Computed values

With r2SCAN, we obtain for Tb2C3N6 (C2/m) a volume of 12.9 Å³/atom.

With r²SCAN+rVV10, we obtain for HfPb2F8 (C2/m) a volume of 16.6 Å³/atom.